Calculated properties

NbLuO₄ in P-4m2, No. 115 / PBE (remark: doubtful) / conduction-band effective mass: 0.63 mₑ